{"compound": "F-Si(100) surface (2×1, 1 F on each dimer atom)", "system": "etch step (*Si)SiF3 + H2O(g) → *SiH + SiF3(OH)(g) (H2O breaking the last Si-Si back bond; once the site has reacted with 2 F2), in-plane cell area of 1.18 nm²", "method": "HSE06-D3(BJ)//r2SCAN+rVV10", "remark": "r2SCAN+rVV10 missed its lab check on barriers; a higher saddle may lie on the way; the saddle covers only a later part of the step", "Ea (from the adsorbed state) [eV]": 0.63, "energy of the transition state with respect to the infinitely separated reactants [eV]": 0.31, "effective barrier (largest energy rise from an earlier to a later state along the pathway, including desorption) [eV]": 0.63}